patronite VS4 in C2/c, (010) surface, ending in S over 2 S, from the bulk band edges by r2SCAN+rVV10 → E_vac − E_CBM 3.7 eV